DFT results

RbCaCdF6 (space group Imma, #74) by r²SCAN => calculated E_g^dir 0.61 eV
LaPuNIBr2 (space group C2/m, #12) by r2SCAN+rVV10 => calculated E_g^dir 0.84 eV, calculated E_g (with SOC) 0.62 eV
K3Sm3NpS8 (space group R-3m, #166) by HSE06 (remark: 4f levels left out) => calculated E_g^dir 3.06 eV
C2H10Ga2Ge4N2O12 (space group P-1, #2) by r2SCAN+rVV10 => calculated E_g^dir 4.49 eV
CuCd2GaS4 (space group Cm, #8) by HSE06 => calculated E_g^dir 1.14 eV, calculated E_g (with SOC) 1.13 eV, calculated smallest direct gap including spin–orbit coupling (SOC) 1.13 eV
inverse spinel magnesium gallium oxide (space group Imma, #74) by GW (G0W0 from r2SCAN) => calculated E_g^dir 5.47 eV, QP weight at the VBM 0.79, Z_CBM 0.85, calculated E_g (with SOC) 5.47 eV, calculated smallest direct gap including spin–orbit coupling (SOC) 5.47 eV
Tl2US2F2 (space group C2/m) by HSE06 => calculated E_g^dir 1.72 eV
BiMoF6 (space group R-3, #148) by HSE06 => calculated E_g^dir 3.73 eV
Na3Tm2ScO6 (space group C2/m, #12) by HSE06 (remark: 4f levels left out) => calculated E_g^dir 6.16 eV
VO(SeO4) (space group C2/c, #15) by HSE06 => calculated E_g^dir 2.57 eV
NaPb2PuBr8 (space group P-1, #2) by HSE06 => calculated E_g^dir 3.23 eV
Mg2InSbN4 (space group Pmn21, #31) by HSE06 => calculated E_g^dir 2.24 eV, calculated E_g (with SOC) 2.24 eV, calculated smallest direct gap including spin–orbit coupling (SOC) 2.24 eV
TlPb2Cl5 (space group P21/c, #14) by HSE06 => calculated E_g^dir 4.18 eV, calculated E_g (with SOC) 3.68 eV, calculated smallest direct gap including spin–orbit coupling (SOC) 3.68 eV
C6H10Cl6O2 (space group P21/c) by HSE06 => calculated E_g^dir 5.36 eV, calculated E_g (with SOC) 5.30 eV
K2NaPu3O12 (space group R-3m, #166) by HSE06 => calculated E_g^dir 2.53 eV
Rb2VCl4F2 (space group C2/m, #12) by HSE06 => calculated E_g^dir 3.01 eV
Na2Sc2TiS6 (space group C2/m, #12) by HSE06 => calculated E_g^dir 2.21 eV, calculated E_g (with SOC) 1.86 eV
BSeS (space group P-1) by HSE06 => calculated E_g^dir 2.87 eV, calculated E_g (with SOC) 2.66 eV
C20H18 (space group P-1, #2) by r2SCAN+rVV10 => calculated E_g^dir 3.70 eV
Na3Sr2PdO6 (space group C2/m) by HSE06 => calculated E_g^dir 0.58 eV
Sr2HgIrO6 (space group R-3, #148) by HSE06 => calculated E_g^dir 1.70 eV
Tl3CaCd2F9 (space group P-3m1, #164) by HSE06 => calculated E_g^dir 5.50 eV, calculated E_g (with SOC) 5.29 eV, calculated smallest direct gap including spin–orbit coupling (SOC) 5.33 eV
RbSrMoF6 (space group Imma, #74) by HSE06 => calculated E_g^dir 3.84 eV
Tb3InS6 (space group Pnnm, #58) by HSE06 (remark: 4f levels left out) => calculated E_g^dir 1.78 eV
Li2TlF5 (space group Cmcm, #63) by HSE06 => calculated E_g^dir 4.87 eV, calculated E_g (with SOC) 4.83 eV, calculated smallest direct gap including spin–orbit coupling (SOC) 4.86 eV
K3Na2TcO6 (space group C2/m, #12) by HSE06 => calculated E_g^dir 2.81 eV, calculated E_g (with SOC) 2.70 eV
SrBi2Te4 (space group Cmcm) by HSE06 => calculated E_g^dir 1.07 eV, calculated E_g (with SOC) 0.00 eV
AgRhF6 (space group P-1) by HSE06 => calculated E_g^dir 1.56 eV
MgFeF4 (space group P-1, #2) by r2SCAN+U => calculated E_g^dir 3.32 eV
strontium lutetium oxide (SrLu2O4) (space group Pnma, #62) by HSE06 => calculated E_g^dir 5.30 eV, calculated E_g (with SOC) 5.28 eV, calculated smallest direct gap including spin–orbit coupling (SOC) 5.28 eV
Na3CrH7 (space group Cm) by HSE06 => calculated E_g^dir 4.55 eV
La2H2I3Cl (space group P3m1) by HSE06 => calculated E_g^dir 4.19 eV, calculated E_g (with SOC) 3.97 eV, calculated smallest direct gap including spin–orbit coupling (SOC) 3.99 eV